Computed values

- structurally amorphous W72Si18C10, from a melt-quench simulation: LDA on PBEsol geometries (remark: a learned potential made the glass) density of states at the Fermi level 0.56 states/(eV atom)
- reaction [CH3][N]1[SiH]2[N]([CH3])[C]12[CH3]* → cyclo[C(CH3)N(CH3)SiHN(CH3)]* on Co(0001): optB88-vdW//rev-vdW-DF2 (remark: the same calculation in rev-vdW-DF2 missed its lab check; it probably has a faster way to split; an earlier saddle may be higher; further bonds break past the saddle) activation barrier from the adsorbed reactant 0.58 eV, energy of the transition state relative to the gas-phase reactant -2.76 eV
- (101)-oriented alpha-cristobalite SiO2 with 4.9 Q3 Si-OH surface sites per nm², band of the torsion of OH bonded to B (mixed with the bend of OH bonded to Hf and Si; one mode per cell) at the reacting site after the step B-O-H* + Hf(NMe2)4 → B-O-Hf(NMe2)3* + HNMe2 (earlier: BCl3 binds at O-H and loses Cl as HCl, then H2O replaces the grafted group's Cl with OH, releasing HCl (twice)), supercell cross-section 1.6 nm²: r2SCAN+rVV10 (remark: not checked against measurements; the product may have lower forms; less sure, as it couples to atoms that were held) infrared intensity (per cell, field normal to the surface) 9.2 km/mol
- zb-Al0.67Sc0.33N:Mg,Si with Mg on 8.33% and Si on 8.33% of cation sites, fully relaxed Al24Sc16Si4Mg4N48 supercell, one special quasi-random structure: r2SCAN+rVV10 volume per cation site 23.37 Å³
- a 4-layer stack of GaS in AbbA BccB AbbA BaaB stacking, sites lettered from the bottom, anions in capitals: r2SCAN+rVV10 (remark: not checked against measurements) valence band maximum relative to the vacuum above (at 0.07 of the way from Γ to K) -5.963 eV, share of the valence band maximum on layer 1 from the bottom 14 %, share of the valence band maximum on layer 2 from the bottom 38 %, share of the valence band maximum on layer 3 from the bottom 36 %, share of the valence band maximum on layer 4 from the bottom 12 %, conduction band minimum relative to the vacuum above (at M) -3.881 eV
- amorphous In-Ga-Zn oxide (In:Ga:Zn = 10:1:1), O atom (bonded to 3 In; to 4 In without the defect; 3.11 Å from the defect) at interstitial H (charge +1; as a hydroxyl; nearest metals In at 2.7 Å, In at 2.7 Å, In at 2.9 Å, Zn at 3.1 Å and In at 3.1 Å): HSE06 on r2SCAN geometries (remark: such values missed their lab check; a learned potential made the glass) quadrupole coupling C_Q of ¹⁷O 4.10 MHz
- zinc-blende InP, In-site Ag, M_tot = 1 μ_B at q = -1, M_tot = 0 μ_B at q = -2: HSE06 (remark: from an extrapolated curve; such barriers missed their lab check, and real ones can be far lower) classical capture barrier from the configuration-coordinate curves (hole capture at charge -2) 0.64 eV
- amorphous In-Zn-O with In:Zn = 5:1, Zn atom (bonded to 4 O; 3.68 Å from the defect) at interstitial H (charge -1; as a hydroxyl; nearest metals Zn at 2.5 Å, Zn at 2.7 Å, In at 2.8 Å, In at 2.8 Å and In at 2.9 Å): r2SCAN (remark: such values missed their lab check; a learned potential made the glass; it may ionize in a larger cell; metals trap two of the electrons, and in HSE06 such forms are almost never as stable as charge +1) quadrupole coupling C_Q of ⁶⁷Zn 21.0 MHz, field-gradient asymmetry η 0.89
- zinc-blende SiGe, Si-site Pt, an ordered alloy, charge +1, spin 1/2, about C3v symmetry, nucleus: Si with 4 Ge at 2.39 to 2.41 Å, 4.02 Å from the atom with the most spin, mean of 3 alike: DD-PBE0 on HSE06 geometries (remark: sensitive to the k-mesh) net spin on the atom (in its Voronoi cell) 0.038 electrons
- Ga dangling bond (backed by three N) with Mg in place of the Ga near the interface of HfO2 on GaN(0001), 0.7 Å inside GaN from interface 1, HfO2/GaN on the (0001) Ga face: HSE06 (remark: one site in one model; a hybrid's energy for a metal is a doubtful reference; not checked against measurements) passivation reaction energy (negative if exothermic) exchanging atoms with hcp Mg and α-Ga (Fermi level at mid-gap of GaN) -0.54 eV
- monoclinic ZrO2 [P21/c], Zr-site Ba, M_tot = 0 μ_B at q = 0, M_tot = 1 μ_B at q = -1: DD-r2SCAN (remark: one charge is never the lowest (negative U); from an extrapolated curve; such values missed their lab check) relaxation energy (charge 0, from the geometry of charge -1) 2.67 eV, Huang Rhys factor (charge 0, from the geometry of charge -1) 46
- Al3Ni2 [P-3m1], Al-site Zr, most stable of the symmetry-inequivalent sites, chemical-potential limits from the pure elements or the onset of spontaneous vacancies, other compounds neglected: RPBE on r2SCAN geometries (remark: not checked against measurements) solution energy (Ni-rich, Zr from bulk Zr) 0.05 eV, solution energy (Al-rich, Zr from bulk Zr) 1.04 eV
- clean Ta(110) surface, Cl atom (bonded to 3 Ta of the surface; one of 2 alike) of reacted BCl3 (split into BCl (on Ta) and 2 × Cl (on Ta)), adsorbed at a surface density of 0.81 × 10¹⁴ per cm²: r2SCAN on r2SCAN+rVV10 geometries (remark: other products may be lower) Bader charge of Cl (ground state) -0.70 e, Bader charge of Cl (with the core hole, counting its charge) -0.15 e, adsorbate's gain of Bader electrons with the core hole (which overstates the charge transfer) 0.50, range of the initial-state Cl 2p3/2 shifts over the like atoms (highest less lowest) 0.11 eV
- aqueous cleavage of the Si-O bond of SiH(CH3)2-OSiH3 (a cluster model of a silylated oxide or low-k film) by F⁻, extra explicit waters: 3, etchant: 1 M, mechanism: associative: DLPNO-CCSD(T)/CBS//B3LYP-D4 plus ωB97M-V/SMD solvation (remark: this method missed its lab check) Gibbs energy barrier at 25 °C (largest rise from the reactants or any minimum reached first) 73.9 kJ/mol, log10 of the Eyring rate per bond in s⁻¹ (25 °C, 1 mol/L of etchant) -0.1
- ZrHfO4 [Pc], W-La pair (W_Hf–La_Zr), polar orthorhombic phase, Hf and Zr in alternate (001) planes, charge -2, spin 3/2, about C1 symmetry, nucleus: O with 1 Hf at 2.05 Å, 1 W at 2.11 Å, 1 Zr at 2.18 Å and 1 La at 2.83 Å, 2.11 Å from the atom with the most spin: r2SCAN on HSE06 geometries net spin on the atom (in its Voronoi cell) 0.113 electrons
- Mn_Si substitutional defect at the (131) twin boundary in C54-type TiSi2, one solute atom per 0.73 nm², Miller indices for the setting with short a, intermediate b and long c: r2SCAN (remark: not checked against measurements) Rice-Wang change in the work of separation per solute atom (negative if embrittling) (solute at its most stable site on either fracture surface) -0.33 eV, change in the work of separation per area (solute at its most stable site on either fracture surface) -0.07 J/m², free-surface segregation energy from a substitutional site in bulk TiSi2 (negative if bound) (solute at its most stable site on either fracture surface) -1.12 eV